formula	space group	theory	work function [eV]
HfTi2Nb4Mo(11-23) slab	R-3m, no. 166	DFT (r2SCAN)	3.83